Simulation summary

According to HSEsol, Pd₂AgCuIn (R3m) has an electronic DOS in a window of about ±0.2 eV centered on the Fermi energy of 0.309 states/eV per atom. According to HISS, the (101̄0) Hf₂Mn₃Ge surface (P6₃/mmc) (12.8 Å slab) has an electronic DOS in a window of about ±0.2 eV centered on the Fermi energy of 0.362 states/eV per atom, a spin polarisation in the vicinity of the Fermi level of -35.78 % and a maximum site-projected spin moment of 4.251 μB. According to HSE06, Hf₃TiBi₂P₂ (P3m1) has an electronic DOS in a window of about ±0.2 eV centered on the Fermi energy of 0.233 states/eV per atom. At the PBEsol+SOC level, the (100) UCu₂Ge₂ surface (I4/mmm) (6.0 Å slab) shows an electronic DOS in a window of about ±0.2 eV centered on the Fermi energy of 1.548 states/eV per atom, a maximum site-projected spin moment of 2.306 μB and a magnitude of the largest atomic orbital magnetic moment of 3.131 μB. At the LDA level, the (100) surface of MgPdGa (Pnma) (11.6 Å film) shows an electronic DOS in a window of about ±0.2 eV centered on the Fermi energy of 0.396 states/eV per atom. At the BEEF-vdW level, the (010) surface of PtAg3 (C2/m) (4.2 Å film) shows an electronic DOS in a window of about ±0.2 eV centered on the Fermi energy of 0.462 states/eV per atom. According to HSEsol, a thin (110)-oriented layer of Ba₅Mg₄Ga (thickness ≈ 9 Å, indexed as {110} in the underlying cubic cell) has an electronic DOS in a window of about ±0.2 eV centered on the Fermi energy of 0.843 states/eV per atom. According to v2-sregTM, the (11-20) surface of BaAgF6 (R-3m) (11.3 Å film) has an electronic DOS in a window of about ±0.2 eV centered on the Fermi energy of 0.444 states/eV per atom.